Computed values

BeZn2O3 (Imm2)
functional: SCAN+rVV10
volume: 10 Å³ per atom